tetradymite (Bi2Te2S) was studied in rVV10, where its lowest q = 0 optical phonon frequency ν_opt (minus sign if imaginary) equals 35.47 cm-1.